Simulation summary

formula; space group; case; method; remark; result
w-AlN; -; vacancy on the N sublattice paired with an Y-for-Al substitution (V_{N}–Y_{Al}), charge -1, spin 1, about Cs symmetry; DD-PBE0 on HSE06 geometries; the ground state is unsure; "sum of Al atomic spin populations 1.03 electrons; sum of N atomic spin populations 0.48 electrons; sum of Y atomic spin populations 0.49 electrons"
α-Al₂O₃; R-3c, no. 167; Mo in an interstitial position (Moᵢ), charge +1, spin 1/2, about Ci symmetry; PBEsol on HSE06 geometries; -; "sum of Al atomic spin populations 0.04 electrons; sum of Mo atomic spin populations 0.72 electrons; sum of O atomic spin populations 0.23 electrons"
anatase (TiO₂); -; N-for-O substitution paired with an Al-for-Ti substitution (N_{O}–Al_{Ti}), charge +1, spin 1/2, about Cs symmetry; DD-PBE0 on HSE06 geometries; -; "sum of Al atomic spin populations 0.00 electrons; sum of N atomic spin populations 0.62 electrons; sum of O atomic spin populations 0.35 electrons; sum of Ti atomic spin populations 0.03 electrons"
HfSiO₄; I4₁/amd, no. 141; P-for-Si substitution paired with an Al-for-Si substitution (P_{Si}–Al_{Si}), charge +1, spin 1/2, about Cs symmetry; DD-PBE0 on HSE06 geometries; -; "sum of Al atomic spin populations -0.01 electrons; sum of Hf atomic spin populations -0.02 electrons; sum of O atomic spin populations 1.02 electrons; sum of P atomic spin populations 0.00 electrons; sum of Si atomic spin populations 0.00 electrons"
cubic Y₂O₃; -; Ge-for-Y substitution paired with an Al-for-Y substitution (Ge_{Y}–Al_{Y}), charge 0, spin 1/2, on the Y site with 6 O at a mean 2.28 Å and the Y site with 6 O at a mean 2.28 Å, about C1 symmetry; r2SCAN on HSE06 geometries; this charge is never the stable one; "sum of Al atomic spin populations 0.00 electrons; sum of Ge atomic spin populations 0.48 electrons; sum of O atomic spin populations 0.48 electrons; sum of Y atomic spin populations 0.03 electrons"
wurtzite GaN; P63mc; Al on Ga's site next to Ca on Ga's site, charge +1, spin 1, about C1 symmetry; HSE06; -; "sum of Al atomic spin populations 0.00 electrons; sum of Ca atomic spin populations 0.09 electrons; sum of Ga atomic spin populations -0.05 electrons; sum of N atomic spin populations 1.96 electrons"
tetragonal SrTiO₃; I4/mcm, no. 140; H in an interstitial position paired with an Al-for-Ti substitution (Hᵢ–Al_{Ti}), charge +1, spin 1/2, about C1 symmetry; DD-PBE0 on HSE06 geometries; some of the distortion may be the host's own; "sum of Al atomic spin populations -0.01 electrons; sum of H atomic spin populations 0.00 electrons; sum of O atomic spin populations 1.05 electrons; sum of Sr atomic spin populations -0.01 electrons; sum of Ti atomic spin populations -0.02 electrons"
baddeleyite-type HfO₂; -; Si-for-Hf substitution paired with an Al-for-Hf substitution (Si_{Hf}–Al_{Hf}), charge 0, spin 1/2, about C1 symmetry; HSE06; a lower, rearranged state exists; "sum of Al atomic spin populations 0.00 electrons; sum of Hf atomic spin populations -0.02 electrons; sum of O atomic spin populations 1.02 electrons; sum of Si atomic spin populations -0.01 electrons"
cubic diamond (C); -; C self-interstitial paired with substitutional Al (Cᵢ–Al_{C}), charge -2, spin 1/2, about Cs symmetry; DD-PBE0 on HSE06 geometries; -; "sum of Al atomic spin populations 0.00 electrons; sum of C atomic spin populations 1.00 electrons"
3C-SiC; F-43m; Al on Si's site next to C on Si's site, 3C polytype, charge 0, spin 1/2, about Cs symmetry; r2SCAN on HSE06 geometries; -; "sum of Al atomic spin populations 0.04 electrons; sum of C atomic spin populations 0.92 electrons; sum of Si atomic spin populations 0.03 electrons"